DFT results

Hf3V2In3 in No. 71
functional: HSE03
theoretical bandgap: 0.0 eV

SnC6Si in No. 38
functional: HSE06 hybrid DFT
theoretical bandgap: 0.0 eV